compound	space group	case	theory	remark	result	experiment
lead monotelluride	P63/mmc	-	HSE06	-	theoretical energy gap 0.80 eV	PbTe (phase not stated): band gap 0.31 eV (298 K, direct, at L point)
SrMgBiH(103) surface	P4/nmm	-	r2SCAN	may be polar	surface energy 0.62 J/m²	-
ScRu2Al	Fm-3m	-	r2SCAN	-	mass per unit volume 7.72 g cm⁻³; energy above the convex hull of competing phases 35 meV atom⁻¹; cohesive energy of the solid 5.65 eV/atom; electronic density of states at the Fermi level N(EF) 0.99 per eV per atom	-
half-Heusler LiInSi	-	temperature: 300	Boltzmann equation in r2SCAN+rVV10	-	r2SCAN+vdW average phonon linewidth-to-frequency ratio at 300 K 11.9 %	-
ordered Mg0.5Hg0.25Zn0.25Sb	P21	temperature: 600, bands: hse06, carriers: electrons, doping: 19	strained cells' stresses (r2SCAN)	-	longitudinal elastic constant supplied to AMSET 72 GPa	-
vanadium dioxide fluoride	Pmna	-	r2SCAN	-	atomic volume 14.1 Å³/atom	-
Pb2GaSbO6	R3	-	r2SCAN with the gap of HSE06, with independent particles	-	extinction coefficient k of the film at 193 nm 1.22; film refractive index at 193 nm 1.90	-
211 MAX phase Zr2AlC	-	spin-orbit: if heavy	r2SCAN	-	300 K resistivity of 8-nm-wide square nanowires from r2SCAN, corrected for spin-orbit interaction where applicable 28.3 μΩ cm	-